Calculated properties

We ran PBEsol on r²SCAN+rVV10 geometries on a free-standing (001) film of 5 cation layers cut from polar orthorhombic (Pca21) HfO2 (polar axis c, bare, faces named by its polarization as cut) (remark: not checked against measurements) and found that its E(parent bulk) − E(monoclinic P21/c bulk) is 60.0 meV per cation.
We ran PBEsol on r²SCAN+rVV10 geometries on a free-standing (111) film of 2 cation layers cut from non-polar orthorhombic (Pbcn) Hf0.5Zr0.5O2 (indexed on a 4.9 × 5.7 × 5.2 Å cell, Hf and Zr in alternate planes, bare) (remark: not checked against measurements) and found that its E(parent bulk) − E(monoclinic P21/c bulk) is 146.2 meV per cation.
We ran r²SCAN+rVV10 on an unsupported 2-cation-layer (111) slab cleaved from ferroelectric o-ZrO2 (Pca21) (top and bottom surfaces each with 4 adsorbed H2O per 46 Å² cell, polar direction c) (remark: not checked against measurements) and found that its E(parent bulk) − E(monoclinic P21/c bulk) is 34.8 meV per cation.